Q: What does GGA-PBE give for a (010)-oriented surface of ordered NiGe0.5Si0.5 [Pmc2_1, no. 26] (11.2-Å-thick slab) (remark: doubtful: it includes the strain energy of another functional's geometry)?
A: The surface energy per unit area is 1.9 J m-2.

Q: What does revPBE give for a (001)-oriented surface of eta-AuSn4 [Ccce, no. 68] (13.3-Å-thick slab) (remark: doubtful: it includes the strain energy of another functional's geometry)?
A: The surface energy per unit area is 0.3 J m-2.

Task: estimate the GGA-PBE result for a (010)-oriented surface of CoPd2Ni3 [Amm2, no. 38] (3.7-Å-thick slab).
Answer: surface energy per unit area 1.8 J m-2

Task: estimate the DFT-LDA result for the (11-20) surface of Ga3P2As [P3m1] (3.9 Å film) (remark: doubtful: it includes the strain energy of another functional's geometry).
Answer: surface energy per unit area 0.7 J m-2

Q: What does GGA-PBEsol give for a (111)-oriented surface of nickel (18.0-Å-thick slab)?
A: The surface energy per unit area is 2.3 J m-2.
In experiments on Ni (Fm-3m), the mean surface energy is 1.81 J/m² (at the melting point).

Q: What does DFT-LDA give for a (110)-oriented surface of chalcopyrite silver gallium sulfide (7.9-Å-thick slab)?
A: The surface energy per unit area is 0.5 J m-2.

Q: What does GGA-PBEsol give for a (11-20)-oriented surface of Cd2HgS2Te [P3m1, no. 156] (6.4-Å-thick slab)?
A: The surface energy per unit area is 0.3 J m-2.

Task: estimate the r2SCAN meta-GGA result for a (11-20)-oriented surface of ordered In0.5Ga0.5As [P3m1, no. 156] (8.3-Å-thick slab).
Answer: surface energy per unit area 0.5 J m-2

Task: estimate the vdW-DF result for a (100)-oriented surface of beta-GaAlO3 (17.7-Å-thick slab) (remark: doubtful: it includes the strain energy of another functional's geometry).
Answer: surface energy per unit area 0.9 J m-2

Task: estimate the GGA-PBE result for the (001) surface of CaGe [Cmcm] (11.8 Å film) (remark: doubtful: it includes the strain energy of another functional's geometry).
Answer: surface energy per unit area 0.6 J m-2

Q: What does GGA-PBEsol give for a (001)-oriented surface of galena (lead sulfide) (14.8-Å-thick slab)?
A: The surface energy per unit area is 0.3 J m-2.

Task: estimate the DFT-LDA result for a (110)-oriented surface of indium phosphide (10.5-Å-thick slab) (remark: doubtful: it includes the strain energy of another functional's geometry).
Answer: surface energy per unit area 0.8 J m-2
As measured, the (110) surface of InP (F-43m) has a surface energy of 0.86 J/m² ((110) face, fracture surface energy).